DFT results

r2SCAN gives substitutional C on the Si site with added F near the SiO2/4H-SiC{0001} interface (in the 4H-SiC, 3.2 Å away from interface 1 with SiO2, Si face (0001)) (remark: one site in one model; shallow levels aren't counted; includes a wider rearrangement of the stack; its depth differs with its charge) a stable charge state q at EF = EV (4H-SiC) of 3 e and a stable charge state at the CBM of 4H-SiC of -1 e.